AuCaInMg, slab model of the (110) surface, about 12 Å thick (on the ordered crystal's own axes) by DFT (r2SCAN) -> work function Φ 3.90 eV
Sc2Se2Te [Immm, no. 71] by hybrid DFT (HSE06) -> volume per atom 27.0 A^3/atom
InGa4NAs4 [R3m], Cd substituting for Ga (site 1 of 4), 1 in 16 by DFT (r2SCAN) -> substitutional energy 1.37 eV
AsCuZn(110) [F-43m, no. 216], 6.1 Å film by DFT-PBEsol -> work function Φ 4.79 eV